First-principles data

a-In-Ga-Zn-O (In:Ga:Zn = 2:1:1) containing an H_i defect, q = -1, H–Ga = 1.78 Å, H–In = 2.03 Å, nearest O at 2.40 Å from H by DFT-r2SCAN (remark: a learned potential made the glass; this method's wavenumbers just missed their lab check) => highest harmonic wavenumber of H 1204 cm-1, Bader charge of H -0.48 e